Simulation summary

Hg3Zn3Se4Te2 in Cm, +0.8% biaxial strain in the (100) plane
functional: HSE
unit-cell edge length a: 15.79 Å
unit-cell parameter b: 4.338 Å
lattice parameter c: 10.35 Å
mass per unit volume: 6.670 g/cm³
⟨d_NN⟩: 2.567 Å
smallest first-neighbour distance of tellurium: 2.636 Å